First-principles data

| Crystal | Functional | Remark | Result |
|---|---|---|---|
| amorphous Co50Fe21Ti17Nb12 | r2SCAN | a learned potential made the glass | density (d) 7.846 g/cm^3; average number of nearest neighbors per atom 12.7; mean nearest-neighbour bond distance 2.642 Å; formation energy per atom (E_form) -0.00796 eV/atom |
| amorphous 48.1In2O3·26.7ZnO·25.2SiO2 | r2SCAN+rVV10 | a learned potential made the glass | density (d) 5.966 g/cm^3; E 96.8 GPa; mean coordination of the cations 5.12; mean nearest-neighbour bond distance 2.068 Å; formation energy per atom (E_form) -1.99 eV/atom |
| amorphous 49.4ZrO2·23.5La2O3·18.5BaO·8.6GeO2 | r2SCAN+rVV10 | a learned potential made the glass | density (d) 5.627 g/cm^3; E 90.2 GPa; mean coordination of the cations 6.30; mean nearest-neighbour bond distance 2.353 Å; formation energy per atom (E_form) -3.50 eV/atom |
| amorphous Y47Si39Zr14 oxide | r2SCAN+rVV10 | a learned potential made the glass | density (d) 4.209 g/cm^3; E 99.1 GPa; mean coordination of the cations 5.51; mean nearest-neighbour bond distance 2.087 Å; formation energy per atom (E_form) -3.50 eV/atom |
| amorphous Fe65Ni25Zr10 | r2SCAN | a learned potential made the glass | density (d) 7.827 g/cm^3; average number of nearest neighbors per atom 12.5; mean nearest-neighbour bond distance 2.633 Å; formation energy per atom (E_form) 0.0142 eV/atom |
| amorphous Ge5Sb11Te84 | a learned potential | - | mass per unit volume 5.856 g/cm^3; number density n 28.39 atoms/nm³; average number of nearest neighbors per atom 2.793 |
| amorphous Si95Zr5 oxynitride with 7% N | r2SCAN+rVV10 | a learned potential made the glass | density (d) 2.474 g/cm^3; E 83.3 GPa; mean coordination of the cations 4.05; mean nearest-neighbour bond distance 1.654 Å; formation energy per atom (E_form) -2.84 eV/atom |
| amorphous Hf73Nb18Al9 oxide | r2SCAN+rVV10 | a learned potential made the glass | density (d) 8.160 g/cm^3; E 138 GPa; mean coordination of the cations 6.24; mean nearest-neighbour bond distance 2.068 Å; formation energy per atom (E_form) -3.51 eV/atom |
| amorphous Ga17Te16S67 | r2SCAN+rVV10 | a learned potential made the glass | density (d) 3.361 g/cm^3; E 20.6 GPa; average number of nearest neighbors per atom 2.51; mean nearest-neighbour bond distance 2.303 Å; formation energy per atom (E_form) -0.205 eV/atom |
| amorphous Ge44Sb20Se36 | r2SCAN+rVV10 | a learned potential made the glass | density (d) 5.127 g/cm^3; E 36.0 GPa; average number of nearest neighbors per atom 3.11; mean nearest-neighbour bond distance 2.544 Å; formation energy per atom (E_form) -0.0425 eV/atom |
| amorphous Si0.58B0.42O1.392N0.265 | r2SCAN+rVV10 | a learned potential made the glass | density (d) 2.239 g/cm^3; E 68.4 GPa; mean coordination of the cations 3.56; mean nearest-neighbour bond distance 1.555 Å; formation energy per atom (E_form) -2.44 eV/atom |
| amorphous In67Ga14Zn11Al8 oxide | r2SCAN+rVV10 | a learned potential made the glass | density (d) 6.336 g/cm^3; E 112 GPa; mean coordination of the cations 5.23; mean nearest-neighbour bond distance 2.089 Å; formation energy per atom (E_form) -1.90 eV/atom |